Ca4SnAs (P4/mmm, no. 123) was studied in PET-OMat-S (machine-learned potential), where its GH equals 23.75 GPa, its isotropic Young's modulus in the Voigt–Reuss–Hill (VRH) scheme equals 57.35 GPa, its C11 equals 62.48 GPa, its C12 equals 24.98 GPa, its C13 equals 10.15 GPa and its C33 equals 78.43 GPa.
Within SevenNet-l3i5 (machine-learned potential), VZrCN (R-3m) is found to have a GH of 132.0 GPa, an isotropic Young's modulus in the Voigt–Reuss–Hill (VRH) scheme of 337.1 GPa, a C11 of 444.2 GPa, a C12 of 169.5 GPa, a C13 of 176.3 GPa and a C33 of 344.9 GPa.
CdZnPb2As4 (I-4, no. 82) was studied in PET-OMAD-S (machine-learned potential), where its GH equals 20.46 GPa, its isotropic Young's modulus in the Voigt–Reuss–Hill (VRH) scheme equals 53.74 GPa, its C11 equals 65.44 GPa, its C12 equals 38.47 GPa, its C13 equals 39.25 GPa and its C33 equals 67.07 GPa.
Cd3HgZn3Te7 (R3m, no. 160) was studied in Stillinger-Weber (force field), where its GH equals 19.51 GPa, its isotropic Young's modulus in the Voigt–Reuss–Hill (VRH) scheme equals 51.52 GPa, its C11 equals 80.80 GPa, its C12 equals 36.23 GPa, its C13 equals 30.90 GPa and its C33 equals 73.02 GPa.
Within PBEsol, calcite-type InBO3 (R-3c, no. 167) is found to have a GH of 71.81 GPa, an isotropic Young's modulus in the Voigt–Reuss–Hill (VRH) scheme of 188.3 GPa, a C11 of 319.5 GPa, a C12 of 139.5 GPa, a C13 of 114.4 GPa and a C33 of 185.2 GPa.
Li2MgBrCl3 (Amm2) was studied in PBEsol, where its GH equals 15.46 GPa, its isotropic Young's modulus in the Voigt–Reuss–Hill (VRH) scheme equals 38.61 GPa, its max. Γ phonon freq. (computed cell) equals 369.0 cm-1, its ΔE_mix vs. Cmmm Li2MgBr4 and Cmmm Li2MgCl4 equals 5.511 meV per atom, its ν_VRH equals 0.249 and its longitudinal sound speed in the polycrystalline material equals 4.163 km/s.
TiWCN (Pmn21, no. 31) was studied in PET-OMAD-S (machine-learned potential), where its GH equals 205.0 GPa, its isotropic Young's modulus in the Voigt–Reuss–Hill (VRH) scheme equals 498.6 GPa, its ν_VRH equals 0.216, its longitudinal sound speed in the polycrystalline material equals 7.251 km/s, its polycrystalline shear wave velocity equals 4.364 km/s and its Debye temperature (elastic) equals 668.3 K.
Within SevenNet-0 (machine-learned potential), MgGa2S4 (Cmcm) is found to have a GH of 30.13 GPa, an isotropic Young's modulus in the Voigt–Reuss–Hill (VRH) scheme of 79.86 GPa, a ν_VRH of 0.325, a longitudinal sound speed in the polycrystalline material of 5.515 km/s, a polycrystalline shear wave velocity of 2.806 km/s and a Debye temperature (elastic) of 356.6 K.
In3SiCN3 (Pm) was studied in PET-OMat-S (machine-learned potential), where its GH equals 70.84 GPa, its isotropic Young's modulus in the Voigt–Reuss–Hill (VRH) scheme equals 180.7 GPa, its ν_VRH equals 0.276, its hardness (Vickers, empirical estimate) equals 10.70 GPa, its longitudinal sound speed in the polycrystalline material equals 6.079 km/s and its polycrystalline shear wave velocity equals 3.384 km/s.
BaLaCuSe4 (I4mm, no. 107) was studied in MACE-MPA-0 (machine-learned potential), where its GH equals 20.93 GPa, its isotropic Young's modulus in the Voigt–Reuss–Hill (VRH) scheme equals 55.93 GPa, its C11 equals 84.72 GPa, its C12 equals 45.03 GPa, its C13 equals 38.20 GPa and its C33 equals 101.3 GPa.
Sn4HfS4Se6 (P3m1, no. 156) was studied in PET-OMAD-S+D3(BJ) (machine-learned potential), where its GH equals 24.07 GPa, its isotropic Young's modulus in the Voigt–Reuss–Hill (VRH) scheme equals 60.82 GPa, its C11 equals 117.9 GPa, its C12 equals 34.74 GPa, its C13 equals 23.95 GPa and its C33 equals 40.65 GPa.
Within PET-MAD-S 1.6 (machine-learned potential), ordered Ba0.375Sr0.625Pb2 (Pm, no. 6) is found to have a GH of 12.57 GPa, an isotropic Young's modulus in the Voigt–Reuss–Hill (VRH) scheme of 32.47 GPa, a ν_VRH of 0.291, a longitudinal sound speed in the polycrystalline material of 2.291 km/s, a polycrystalline shear wave velocity of 1.243 km/s and a Debye temperature (elastic) of 125.7 K.
Ba2CoIr3As4 (C222, no. 21) was studied in PET-OMat-S (machine-learned potential), where its GH equals 35.64 GPa, its isotropic Young's modulus in the Voigt–Reuss–Hill (VRH) scheme equals 92.33 GPa, its max. Γ phonon freq. (computed cell) equals 244.1 cm-1, its ΔE_mix vs. I4/mmm BaIr2As2 and I4/mmm BaCo2As2 equals 5.415 meV per atom, its ν_VRH equals 0.295 and its longitudinal sound speed in the polycrystalline material equals 3.620 km/s.
BaCaBiF (P4/nmm, no. 129) was studied in PBEsol, where its GH equals 16.47 GPa, its isotropic Young's modulus in the Voigt–Reuss–Hill (VRH) scheme equals 42.44 GPa, its C11 equals 57.94 GPa, its C12 equals 21.73 GPa and its C13 equals 25.05 GPa.
Within Stillinger-Weber (force field), Cd2Zn2S3Se (Pmm2, no. 25) is found to have a GH of 34.14 GPa, an isotropic Young's modulus in the Voigt–Reuss–Hill (VRH) scheme of 88.21 GPa, a ν_VRH of 0.292, a longitudinal sound speed in the polycrystalline material of 4.919 km/s, a polycrystalline shear wave velocity of 2.666 km/s and a Debye temperature (elastic) of 311.7 K.
AsSeBr (P21/m, no. 11) was studied in PET-MAD-S 1.6+D3(BJ) (machine-learned potential), where its GH equals 9.32 GPa, its isotropic Young's modulus in the Voigt–Reuss–Hill (VRH) scheme equals 23.96 GPa and its ν_VRH equals 0.286.